First-principles data

formula	space group	system	functional	remark	result
ordered AlP0.4As0.4Sb0.2	R3m	Si-for-P substitution (Si_P) (site 1 of 2), 1-in-8 replacement	vdW-DF	doubtful: the moment doesn't fit the electron count, so bands are partly filled on this k-mesh	net spin magnetization integrated over the cell 0.555 Bohr magnetons; highest spin magnetic moment among all atomic sites 0.089 Bohr magnetons
WMn2Si	Fm-3m	(110)-oriented surface, 4.1 Å thick film	PBEsol	-	specific surface energy 2.83 J/m2
HfIr2In	I4/mmm	-	HSE06	doubtful: it includes the strain energy of another functional's geometry	ΔHf -0.84 eV per atom
Al26TeP27	F-43m	-	r2SCAN	doubtful	highest spin magnetic moment among all atomic sites 0.047 Bohr magnetons
HfPdTe4	P-3m1	I substituting for Te (next to 3 Pd), 1 in 16	r2SCAN+rVV10	-	unit-cell parameter a 3.988 Å; unit-cell parameter c 12.51 Å; average bond length at the dopant site (3 nearest neighbors) 2.840 Å; relative variation of the volume per atom 1.920 %
ordered Ti2ZnAl0.5Ga2.5	Cm	-	r2SCAN+D3(BJ)-ATM	doubtful: it includes the strain energy of another functional's geometry	ΔE_mix vs. Cmmm Ti2ZnAl3 and Cmmm Ti2ZnGa3 -2.457 meV atom⁻¹
PtNiS4	P-1	-	rVV10	-	average volume per atom 17.7 Å3/atom
ordered Cd0.8Hg0.2S0.8Se0.2	P1	Cl-for-S substitution (Cl_S) (site 4 of 4), 1-in-16 replacement	r2SCAN+D3(BJ)-ATM	doubtful: it includes the strain energy of another functional's geometry	ΔE_sub 0.18 eV